| crystal | case | theory | remark | initial-state O 1s binding-energy shift (relative to its element's mean in the defect-free film) [eV] | initial-state O 1s binding-energy shift (relative to the same atom without the defect) [eV] |
|---|---|---|---|---|---|
| amorphous indium gallium zinc oxide with an atomic ratio of In:Ga:Zn = 5:1:6 | O atom (bonded to 3 In and 1 Zn; 3.35 Å from the defect) at an O vacancy (charge 0; the missing O was bonded to 1 In and 3 Zn; nearest metals In at 1.5 Å, Zn at 1.5 Å, Zn at 2.4 Å, Zn at 2.9 Å and In at 3.5 Å) | r2SCAN meta-GGA | not checked against measurements; a learned potential made the glass; it may ionize in a larger cell; with the core hole its sign may differ | 0.37 | 0.22 |
| low-density amorphous InGaZnO4 (5.24 g/cm³) | O atom (bonded to 1 In, 1 Ga and 1 Zn; 2.96 Å from the defect) at an O vacancy holding one H (charge -1; as H on metal; the missing O was bonded to 2 Ga and 1 Zn; nearest metals Zn at 1.5 Å, Ga at 1.7 Å, Ga at 2.1 Å, In at 3.3 Å and In at 3.8 Å) | r2SCAN meta-GGA | not checked against measurements; a learned potential made the glass; metals trap two of the electrons, and in HSE06 such forms are almost never as stable as charge +1; without the cell's charged background, about 0.2 eV higher per unit of positive charge; with the core hole its sign may differ | -0.09 | 0.08 |